Pd2MoO4 (P2/c)
functional: r2SCAN
magnetic moment per atom: 0.00 μB per atom

K7Ba5Cu7O12 (Cm)
functional: HSE06
magnetic moment per atom: 0.00 μB per atom

Ba2PbTiO6 (P4mm)
functional: r2SCAN
magnetic moment per atom: 0.00 μB per atom

Mg3ZnO4 (Pm-3m)
functional: HSE06
magnetic moment per atom: 0.00 μB per atom

Ba2GeS4 (Pnma)
functional: r2SCAN
magnetic moment per atom: 0.00 μB per atom

Au2Zn3 (Fdd2)
functional: r2SCAN+rVV10
magnetic moment per atom: 0.00 μB per atom

Sr2YN2 (R-3m)
functional: r2SCAN
magnetic moment per atom: 0.00 μB per atom

Hf5Ge3N (P63/mcm)
functional: r2SCAN
magnetic moment per atom: 0.00 μB per atom